DFT results

## EuMg₂Bi₂ intermetallic [P3̄m1, No. 164], (0001) face, 7.6 Å film
DFT-PBEsol results
electronic density of states near the Fermi level (within about 0.2 eV): 1.019 states/eV per atom
spin polarization near E_F: 98.12 %
largest on-site spin moment: 6.633 μ_B

## titanium zirconium nitride (TiZrN₂) [P4/mmm, No. 123], (110) face, 6.6 Å film
optB88-vdW results
remark: doubtful
electronic density of states near the Fermi level (within about 0.2 eV): 0.471 states/eV per atom

## indium gallium telluride (InGaTe₂) [R3̄m, No. 166], (112̄0) face, 6.3 Å film
RPBE results
electronic density of states near the Fermi level (within about 0.2 eV): 0.274 states/eV per atom

## PtNiGeSi [Pmc21]
DFT (LDA) results
electronic density of states near the Fermi level (within about 0.2 eV): 0.279 states/eV per atom

## strontium nickel oxide (SrNiO₂) [Cmcm, No. 63], (001) face, 5.6 Å film
DFT (LDA) results
electronic density of states near the Fermi level (within about 0.2 eV): 0.807 states/eV per atom
spin polarization near E_F: -99.28 %
largest on-site spin moment: 0.662 μ_B

## Ir2P [Fm-3m], (111) surface, 16.1 Å film
rev-vdW-DF2 results
remark: doubtful
electronic density of states near the Fermi level (within about 0.2 eV): 0.324 states/eV per atom

## LuReNiAl [F-43m], (110) surface, 4.4 Å film
PBE+rVV10L results
electronic density of states near the Fermi level (within about 0.2 eV): 0.941 states/eV per atom

## ThCr2Si2-type As₂BaPd₂ (100) surface, 4.5 Å film
DFT-PBE results
remark: doubtful
electronic density of states near the Fermi level (within about 0.2 eV): 0.524 states/eV per atom

## ZrTa4C5 [Immm], (010) surface, 9.0 Å film
DFT-PBE results
electronic density of states near the Fermi level (within about 0.2 eV): 0.276 states/eV per atom

## α-Sn [Fd3̄m, No. 227]
DFT-PBEsol results
remark: doubtful
electronic density of states near the Fermi level (within about 0.2 eV): 0.092 states/eV per atom

## vanadium molybdenum nitride (VMoN₂) [P6̄m2, No. 187]
DFT-r2SCAN results
electronic density of states near the Fermi level (within about 0.2 eV): 0.538 states/eV per atom

## Ge₂MoSi₂W (010) surface [Cmmm, No. 65], 16.2 Å film
DFT-PBE results
electronic density of states near the Fermi level (within about 0.2 eV): 0.354 states/eV per atom